First-principles data

GGA-PBEsol run on BaZrO3 in I4/mcm, tetragonal finished: incompressibility = 157 GPa
MACE-MPA-0+D3(BJ) (machine-learned potential) run on TiVCoAl in F-43m, cubic finished: frequency of the lowest Γ-point optical mode (negative values denote imaginary frequencies) = 188.7 cm-1
r2SCAN+rVV10 run on InAsO4 in Cmcm, Pb substituting for In, 1 in 8 finished: substitution energy = 2.75 eV
HSE run on PdNiP, (100) film, about 14 Å thick (on the ordered crystal's own axes), with Mn for the outermost Ni finished: WF = 4.52 eV
HISS run on ScAgAs2, (101) thin film, ~11 Å thick, indexed on the ordered crystal's axes finished: WF = 3.43 eV
GGA-PBEsol run on Cd4ZrTiO8 in P2221, orthorhombic finished: E_form = -2.03 eV per atom
SCAN run on Mg8Bi in I4/mmm finished: DOS near E_F (about ±0.4 eV) = 0.384 states/eV per atom
rev-vdW-DF2 run on Hf2ZrS2Se4 in P3m1, Mo substituting for Zr, 1 in 4 finished: calculated energy of the lowest unoccupied state relative to the highest occupied state = 0.000 eV
PET-MAD-S 1.6 (machine-learned potential) run on HfTi3Ga2Si4 in Cm, monoclinic finished: maximum phonon frequency at Γ (simulation cell) = 488.6 cm-1, energy of mixing ΔE_mix (reference states: Hf2GaSi2 and Ti2GaSi2, both in space group Immm) = 8.966 meV per atom
r²SCAN run on Cs2K2OsO4 in C2/m finished: highest spin moment of any atom = 0.958 Bohr magnetons
r2SCAN+rVV10 run on Ta4V4Fe3Co in P4/nbm, tetragonal finished: DOS near E_F (about ±0.4 eV) = 1.143 states/eV per atom, energy of mixing ΔE_mix (reference states: TaVCo and TaVFe, both in space group P4/nbm) = -1.569 meV per atom
optB88-vdW run on Y2Pt6Al in C2/m, (001) surface, 18.0 Å film finished: DOS near E_F (about ±0.2 eV) = 0.459 states/eV per atom
LDA run on Mg3Hg2Se5 in I-4m2, P substituting for Se (next to 4 Hg), 1 in 25 (remark: doubtful) finished: substitution energy = 1.27 eV
SCAN run on Ti3NbAl12 in Im-3m, cubic finished: DOS near E_F (about ±0.4 eV) = 0.540 states/eV per atom
HSE run on K6CuSi2O8 in P-1, triclinic, substitutional P on the O site (P_O) (site 4 of 4), 1/16 substitution finished: mean dopant–nearest-neighbour distance = 2.244 Å, lattice volume change on a per-atom basis = 6.135 %
GGA-PBEsol run on K6O2Se in P-31m, trigonal finished: incompressibility = 17 GPa
r²SCAN run on ZrRh2(1 0 0) surface in Pnma, orthorhombic, 8.3 Å thick (remark: doubtful: it includes the strain energy of another functional's geometry) finished: surface energy γ = 2.15 J/m²
GGA-PBEsol run on Ti2SiN in P63/mmc, hexagonal, substitutional Sn on the Si site (Sn_Si), 1/8 substitution finished: DOS near E_F (about ±0.4 eV) = 0.462 states/eV per atom
WC run on ordered Sn0.4Si0.2Ge0.4(0 1 0) surface in C2/m, monoclinic, 3.8 Å thick (remark: doubtful: it includes the strain energy of another functional's geometry) finished: surface energy γ = 0.61 J/m²
HSE run on Ca3ZnAl3Ge2(10-10) surface in P-62m, hexagonal, 6.0 Å thick (remark: doubtful: it includes the strain energy of another functional's geometry) finished: surface energy γ = 1.05 J/m²
SCAN run on Co2Pt in P-3m1, trigonal, substitutional Cu on the Pt site (Cu_Pt), x_Cu = 25% finished: DOS near E_F (about ±0.4 eV) = 0.833 states/eV per atom, spin polarization P close to the Fermi level = -60.46 %, net spin magnetization integrated over the cell = 15.36 Bohr magnetons, highest spin moment of any atom = 1.941 Bohr magnetons
LDA run on ScTl2InBr6 in R3, rhombohedral, neutral antisite Sc on the Tl sublattice (Sc_Tl) (site 2 of 2), 30 atoms per supercell finished: net spin magnetization integrated over the cell = 0.000 Bohr magnetons, highest spin moment of any atom = 0.000 Bohr magnetons
HSEsol+SOC run on CaY2Cu(1 1 0) surface in P4/mmm, tetragonal, 9.9 Å thick finished: calculated band gap = 0.00 eV
SCAN0 run on In5Ga2AsSb6 in Cm, monoclinic, neutral Ga monovacancy (V_Ga) (next to 1 As and 3 Sb), 42 atoms per supercell (remark: doubtful: a hybrid seldom loses a moment, so this one has probably kept a false state from its start) finished: calculated energy of the lowest unoccupied state relative to the highest occupied state = 0.000 eV, net spin magnetization integrated over the cell = 0.000 Bohr magnetons, highest spin moment of any atom = 0.042 Bohr magnetons
r2SCAN+SOC run on RaPo3(1 0 0) surface in P4/mbm, tetragonal, 16.5 Å thick (remark: doubtful: it includes the strain energy of another functional's geometry) finished: surface energy γ = 0.26 J/m²
LDA run on NiAl2(1 0 0) surface in I4/mmm, tetragonal, 8.0 Å thick (remark: doubtful: it includes the strain energy of another functional's geometry) finished: surface energy γ = 1.75 J/m²
r²SCAN run on HfTi2C2(11-20) surface in R-3m, rhombohedral, 6.3 Å thick finished: DOS near E_F (about ±0.2 eV) = 0.770 states/eV per atom
r²SCAN run on Ni2SnSb in P-6m2, hexagonal finished: cell parameter a = 3.939 Å, c lattice constant = 5.058 Å, crystallographic density D_x = 8.743 g/cm^3, average nearest-neighbour interatomic distance = 2.551 Å, smallest interatomic separation = 2.501 Å
LDA run on MgAlGaO4 in Imma, orthorhombic (remark: doubtful: it includes the strain energy of another functional's geometry) finished: energy of mixing ΔE_mix (reference states: MgAl2O4 and MgGa2O4, both in space group Fd-3m) = 7.305 meV per atom
GGA-PBEsol run on Al6NAsSb4 in C2, monoclinic, neutral N self-interstitial (N_i), pure-element reservoirs, 36-atom supercell finished: energy of formation = -0.96 eV
GGA-PBEsol run on rock salt MgSe in Fm-3m, cubic finished: harmonic average of the effective mass of holes over crystal directions = 0.344 m₀, Hill-averaged shear modulus G_H = 44.33 GPa, modulus of elasticity (Hill average) = 108.3 GPa, C11 = 126.7 GPa, C12 = 33.87 GPa, C44 = 42.99 GPa
GGA-PBEsol run on Pd4Ag3, (101) film, about 8 Å thick ({771} on the underlying cubic axes) finished: cell parameter a = 2.773 Å, b-axis length = 28.13 Å, average nearest-neighbour interatomic distance = 2.696 Å, separation of the outermost nuclei along the surface normal = 7.483 Å